Crystal, Space group, System, Method, Remark, Result
La2GaTe, R-3m, -, SCAN+rVV10, -, calculated band gap 0.00 eV
ScPt6Al, P4/mmm, "neutral B interstitial, 32-atom cell", optB88-vdW, -, density of states within about 0.4 eV of the Fermi level 0.482 states/eV per atom
L12 AgCu₃, -, "(1 1 1)-oriented surface, 6.4 Å thin film", LDA, "doubtful: the k-mesh, or the interpolation on it, may be too coarse", density of states within about 0.2 eV of the Fermi level 0.571 states/eV per atom
V₂PdAu₅, I4/mmm, -, SevenNet-0 (machine-learned potential), -, bulk modulus 123 GPa
Co₄NiCu₂, R3m, "(11-20)-oriented surface, 6.1 Å thin film", r2SCAN, -, mean distance to the nearest neighbour 2.368 Å; distance between the film's outermost nuclei 4.917 Å; shortest distance between two atoms 2.322 Å
Zr₃CuAl₃Si₂, P-62m, -, r2SCAN, -, volume 16.6 Å³/atom
Sc₂CS, P6₃/mmc, -, r2SCAN, -, lattice constant a 3.448 Å; lattice constant c 11.93 Å
ZrNbB₂, Amm2, "neutral Nb-on-Zr antisite defect, 28-atom supercell, referenced to the pure elements", PBEsol, -, formation energy -0.16 eV
LiSc₂TaO₆, R3, "neutral vacant Sc site (site 2 of 2), simulation box of 70 atoms", r2SCAN, -, calculated widest gap near the Fermi level 3.513 eV; calculated gap between filled and empty levels 0.726 eV
thortveitite-type Sc2Ge2O7, C2/m, "Se substituting for Ge, 1 in 8", HSE06, -, lattice constant a 6.537 Å; lattice constant b 8.683 Å; lattice constant c 4.976 Å; change in volume per atom 1.315 %
TiTaNb6, Amm2, -, HSEsol, -, density of states within about 0.4 eV of the Fermi level 1.054 states/eV per atom
ordered TiW₀.₅Mo₀.₅Te₄, Pmm2, "neutral Li interstitial defect, simulation box of 24 atoms", r2SCAN+rVV10, -, largest shift of a host atom 0.132 Å